| formula | space group | system | functional | remark | energy per atom referenced to the Im-3m atomic arrangement [meV/atom] |
|---|---|---|---|---|---|
| PdCo3Fe4 | P4/mmm, tetragonal | P4/mmm site ordering, fraction of unlike pairs = 33% | MACE-MPA-0 (machine-learned potential) | - | -27.71 |
| NiCo3Fe4 | P4/mmm, tetragonal | P4/mmm site ordering, fraction of unlike pairs = 33% | RPBE | doubtful: it includes the strain energy of another functional's geometry | -1.771 |